DFT (PBEsol) predicts that a (001) slab of diamond-cubic Ge (space group No. 227) (d_slab = 8.6 Å, hydrogen termination) (remark: doubtful: it includes the strain energy of another functional's geometry) has a surface energy γ relative to the bulk crystal and gas-phase H2 of 0.376 J/m². DFT (PBEsol) gives the (001) surface of SiSn (space group Pmma) (18.1 Å film, hydrogen-capped) a surface energy γ relative to the bulk crystal and gas-phase H2 of 0.825 J/m². DFT (PBEsol) gives a (100) slab of orthorhombic SiGe (space group No. 51) (d_slab = 3.9 Å, hydrogen termination) a surface energy γ relative to the bulk crystal and gas-phase H2 of 0.252 J/m². PET-OMAD-S (machine-learned potential) gives the (11-20) surface of SnSi5 (space group P3m1) (4.0 Å film, hydrogen-capped) a surface energy γ relative to the bulk crystal and gas-phase H2 of 0.129 J/m². RPBE predicts that a (11-20) slab of rhombohedral SnGe3 (space group No. 160) (d_slab = 8.3 Å, hydrogen termination) (remark: doubtful: it includes the strain energy of another functional's geometry) has a surface energy γ relative to the bulk crystal and gas-phase H2 of 0.343 J/m². PBE+D3(BJ) gives a (110) slab of 3C-SiC (space group No. 216) (d_slab = 6.1 Å, hydrogen termination) (remark: doubtful: it includes the strain energy of another functional's geometry) a surface energy γ relative to the bulk crystal and gas-phase H2 of 0.227 J/m². r²SCAN+D4 gives a (111) slab of diamond (C) (d_slab = 6.2 Å, hydrogen termination) (remark: doubtful: it includes the strain energy of another functional's geometry) a surface energy γ relative to the bulk crystal and gas-phase H2 of -0.796 J/m². DFT (PBE) predicts that the (110) surface of SnGe (space group F-43m) (6.6 Å film, hydrogen-capped) has a surface energy γ relative to the bulk crystal and gas-phase H2 of 0.406 J/m². DFT (r2SCAN) predicts that a (110) slab of α-Sn (space group No. 227) (d_slab = 4.7 Å, hydrogen termination) (remark: doubtful: it includes the strain energy of another functional's geometry) has a surface energy γ relative to the bulk crystal and gas-phase H2 of 0.468 J/m². DFT (PBEsol) gives a (001) slab of monoclinic Ge2Si (space group No. 15) (d_slab = 6.5 Å, hydrogen termination) a surface energy γ relative to the bulk crystal and gas-phase H2 of 0.243 J/m². DFT-LDA gives a (010) slab of orthorhombic SnSi2 (space group No. 44) (d_slab = 18.4 Å, hydrogen termination) (remark: doubtful: it includes the strain energy of another functional's geometry) a surface energy γ relative to the bulk crystal and gas-phase H2 of 0.265 J/m². PBE+D3 predicts that a (010) slab of orthorhombic SnSiGe2 (space group No. 42) (d_slab = 14.8 Å, hydrogen termination) (remark: doubtful: it includes the strain energy of another functional's geometry) has a surface energy γ relative to the bulk crystal and gas-phase H2 of 0.574 J/m². DFT (PBEsol) predicts that a (100) slab of tetragonal Si3GeSn2 (space group No. 119) (d_slab = 8.3 Å, hydrogen termination) has a surface energy γ relative to the bulk crystal and gas-phase H2 of 0.269 J/m². PET-OMat-S (machine-learned potential) gives a (100) slab of tetragonal SnSi2Ge3 (space group No. 119) (d_slab = 4.1 Å, hydrogen termination) a surface energy γ relative to the bulk crystal and gas-phase H2 of 0.186 J/m². DFT (PBE) predicts that the (001) surface of diamond cubic Si (space group Fd-3m) (4.1 Å film, hydrogen-capped) has a surface energy γ relative to the bulk crystal and gas-phase H2 of 0.463 J/m². DFT (PBE) gives a (100) slab of monoclinic Sn2Ge3 (space group No. 12) (d_slab = 12.5 Å, hydrogen termination) a surface energy γ relative to the bulk crystal and gas-phase H2 of 0.440 J/m². DFT-LDA gives a (001) slab of monoclinic GeSi2 (space group No. 12) (d_slab = 22.5 Å, hydrogen termination) (remark: doubtful: it includes the strain energy of another functional's geometry) a surface energy γ relative to the bulk crystal and gas-phase H2 of 0.119 J/m². DFT (PBE) gives a (100) slab of tetragonal Si3CGe2 (space group No. 119) (d_slab = 5.5 Å, hydrogen termination) (remark: doubtful: it includes the strain energy of another functional's geometry) a surface energy γ relative to the bulk crystal and gas-phase H2 of -0.274 J/m². r²SCAN+rVV10 predicts that the (11-20) surface of Ge5Si (space group P3m1) (8.1 Å film, hydrogen-capped) (remark: doubtful: it includes the strain energy of another functional's geometry) has a surface energy γ relative to the bulk crystal and gas-phase H2 of 0.393 J/m². DFT (PBEsol) predicts that a (11-20) slab of trigonal Ge2Sn (space group No. 164) (d_slab = 4.2 Å, hydrogen termination) has a surface energy γ relative to the bulk crystal and gas-phase H2 of 0.364 J/m². revPBE predicts that a (100) slab of orthorhombic SnSi3 (space group No. 51) (d_slab = 7.9 Å, hydrogen termination) has a surface energy γ relative to the bulk crystal and gas-phase H2 of 0.009 J/m².